Computed values

At the LDA level, PtZr$_{3}$S$_{6}$Se$_{2}$ (space group R$\bar{3}$m, rhombohedral) (-1.6% axial strain in the [0001] direction) (remark: doubtful: the gap is so narrow that the bands may be crossed or inverted) shows a computed minimum vertical band gap of 0.257 eV.
According to PBEsol+SOC, Ta3Pt (space group Cmmm) (at 8 GPa) has a density of electronic states g(E) within roughly 0.2 eV on either side of the Fermi level of 0.939 states/eV per atom and an average v$_{F}$ of 3.868 10⁵ m/s.
According to r2SCAN, FrKMnF$_{5}$ (francium potassium manganese fluoride) (space group Pmmm, orthorhombic) has a bulk modulus of 25 GPa.
At the HSE06+D3(BJ) level, TiWS2Se2 (space group P-3m1) shows an enthalpy of formation of -1.04 eV atom⁻¹.